Simulation summary

Crystal  Case  Method  Remark  Result
amorphous C83H17 at 1.867 g/cm³  -  r2SCAN+rVV10  a learned potential made the glass; this method failed its lab check; its conductivities tend to be low  thermal conductivity at 600 K from Allen-Feldman theory 1.92 W/(m·K)
amorphous Fe–Co–W–B (63 at.% Fe, 13 at.% Co, 10 at.% W and 14 at.% B)  -  r²SCAN  a learned potential made the glass  cv (harmonic, 500 K) 0.376 J/g·K; cv (harmonic, 600 K) 0.381 J/g·K
amorphous HfSrOx (Hf:Sr = 55:45)  -  r2SCAN+rVV10  a learned potential made the glass  mass per unit volume 7.065 g cm⁻³; Young's modulus 92.360 GPa; average coordination number of the cations 6.204; average bond length d_avg 2.312 angstrom; per-atom formation energy -3.552 eV per atom
amorphous ZrO (atomic ratio Zr:O = 33.3:66.7)  oxygen-site carbon, ⟨…⟩ over sites  r²SCAN  the same calculation in HSE06 failed its lab check; a learned potential made the glass  charge-state transition level (+2/+1) referenced to the VBM 2.20 eV; charge-state transition level (+1/0) referenced to the VBM 2.38 eV; charge-state transition level (0/−1) referenced to the VBM 2.51 eV; charge-state transition level (−1/−2) referenced to the VBM 2.25 eV; charge-state transition level (+2/0) referenced to the VBM 2.29 eV; charge-state transition level (+1/−1) referenced to the VBM 2.44 eV
amorphous Sn-Zn-O (cation ratio Sn:Zn = 73:27)  -  r2SCAN+rVV10  a learned potential made the glass  cv (harmonic, 500 K) 0.462 J/g·K; cv (harmonic, 600 K) 0.477 J/g·K
amorphous Ge85Si10La5 oxide  -  r2SCAN+rVV10  a learned potential made the glass  κ_min (Cahill-Pohl, 300 K) 0.77 W/(m·K); high-temperature amorphous limit of thermal conductivity (Cahill–Pohl) 0.82 W/(m·K); compressional wave velocity 4.17 km s⁻¹; shear sound velocity 2.42 km s⁻¹
amorphous Ge–Si–Sb–S (18 at.% Ge, 20 at.% Si, 6 at.% Sb and 56 at.% S)  -  r2SCAN+D3  a learned potential made the glass  ΔE_form -0.415 eV per atom
amorphous Hf59Al36Zr5 oxide  -  r2SCAN+rVV10  a learned potential made the glass  κ_min (Cahill-Pohl, 300 K) 1.0 W/(m·K); high-temperature amorphous limit of thermal conductivity (Cahill–Pohl) 1.2 W/(m·K); compressional wave velocity 5.45 km s⁻¹; shear sound velocity 2.86 km s⁻¹
amorphous HfMgOx (Hf:Mg = 67:33)  -  r2SCAN+rVV10  a learned potential made the glass  cv (harmonic, 100 K) 0.129 J/g·K; cv (harmonic, 150 K) 0.198 J/g·K; cv (harmonic, 200 K) 0.254 J/g·K; cv (harmonic, 250 K) 0.295 J/g·K; cv (harmonic, 300 K) 0.325 J/g·K; cv (harmonic, 400 K) 0.364 J/g·K
amorphous SrTiO (atomic ratio Sr:Ti:O = 20:20:60)  interstitial nitrogen, ⟨…⟩ over sites  r²SCAN  the same calculation in HSE06 failed its lab check; a learned potential made the glass  charge-state transition level (+1/0) referenced to the VBM 1.61 eV; charge-state transition level (0/−1) referenced to the VBM 1.98 eV; charge-state transition level (−1/−2) referenced to the VBM 2.81 eV; charge-state transition level (−2/−3) referenced to the VBM 2.17 eV; charge-state transition level (+1/−1) referenced to the VBM 1.79 eV; charge-state transition level (−1/−3) referenced to the VBM 2.49 eV
amorphous SiBiHfOx (Si:Bi:Hf = 60:25:15)  -  r2SCAN+rVV10  a learned potential made the glass; this method failed its lab check; its conductivities tend to be low  thermal conductivity at 100 K from Allen-Feldman theory 0.294 W/(m·K); thermal conductivity at 150 K from Allen-Feldman theory 0.385 W/(m·K); thermal conductivity at 200 K from Allen-Feldman theory 0.448 W/(m·K); thermal conductivity at 250 K from Allen-Feldman theory 0.495 W/(m·K); thermal conductivity at 400 K from Allen-Feldman theory 0.580 W/(m·K); thermal conductivity at 500 K from Allen-Feldman theory 0.612 W/(m·K)
amorphous TaSiTiGaOx (Ta:Si:Ti:Ga = 68:13:13:6)  -  r2SCAN+rVV10  a learned potential made the glass  cv (harmonic, 500 K) 0.411 J/g·K; cv (harmonic, 600 K) 0.427 J/g·K
amorphous Hf62La38 oxide  -  r2SCAN+rVV10  a learned potential made the glass; this method failed its lab check; its conductivities tend to be low  diffuson thermal conductivity (Allen-Feldman) at 300 K 0.781 W/(m·K); thermal diffusivity at 300 K 0.335 mm²/s
amorphous SnInAlOx (Sn:In:Al = 55:26:19)  -  r2SCAN with HSE06's shift  a learned potential made the glass  calculated band gap energy by the Tauc method 2.473 eV; optical constant n at 633 nm 2.033
amorphous Al-B-O-N (cation ratio Al:B = 67:33, N/(N+O) = 0.38)  -  r2SCAN+rVV10  a learned potential made the glass  cv (harmonic, 500 K) 1.08 J/g·K; cv (harmonic, 600 K) 1.15 J/g·K
amorphous ZrAlO (atomic ratio Zr:Al:O = 18.2:18.2:63.6)  interstitial bromine  HSE06  this method missed its lab check; a learned potential made the glass; often inside a band  std. dev. over sites, vertical level vs. VBM, 0 → +1 0.24 eV